First-principles data

amorphous In-Zn-O with In:Zn = 2:1, Zn atom (bonded to 4 O; 3.61 Å from the defect) (the higher in coupling of 2 such) at an O vacancy (charge 0; the missing O was bonded to 1 In and 3 Zn; nearest metals Zn at 1.9 Å, In at 2.2 Å, Zn at 2.3 Å, Zn at 2.3 Å and In at 3.3 Å)
functional: LAK on r2SCAN geometries
remark: such values missed their lab check; a learned potential made the glass; includes a lasting rearrangement of the glass
⁶⁷Zn NMR quadrupolar coupling parameter C_Q: 17.3 MHz

amorphous In-Zn-O with In:Zn = 1:2, Zn atom (bonded to 5 O and 1 H; to 6 O without the defect; 1.72 Å from the defect) at interstitial H (charge -1; as H on metal; nearest metals Zn at 1.7 Å, Zn at 1.7 Å, Zn at 2.6 Å, Zn at 2.7 Å and Zn at 2.9 Å)
functional: LAK on r2SCAN geometries
remark: such values missed their lab check; a learned potential made the glass; usually not the lowest form at this charge; includes a lasting rearrangement of the glass
⁶⁷Zn NMR quadrupolar coupling parameter C_Q: -23.3 MHz

a-InGaZnO (In:Ga:Zn = 1:3:2), Zn atom (bonded to 4 O; 2.97 Å from the defect) at an O vacancy holding one H (charge +1; as H on metal; the missing O was bonded to 1 Ga and 3 Zn; nearest metals Zn at 1.9 Å, Zn at 1.9 Å, Ga at 2.4 Å, Zn at 3.0 Å and Ga at 3.4 Å)
functional: LAK on r2SCAN geometries
remark: such values missed their lab check; a learned potential made the glass
⁶⁷Zn NMR quadrupolar coupling parameter C_Q: 36.5 MHz

amorphous Ga-Zn-O with Ga:Zn = 5:1, Zn atom (bonded to 4 O; 3.55 Å from the defect) at an O vacancy (charge 0; the missing O was bonded to 3 Ga; nearest metals Ga at 1.5 Å, Ga at 1.6 Å, Ga at 2.2 Å, Ga at 3.1 Å and Zn at 3.5 Å)
functional: HSE06 on r2SCAN geometries
remark: such values missed their lab check; a learned potential made the glass
⁶⁷Zn NMR quadrupolar coupling parameter C_Q: -28.1 MHz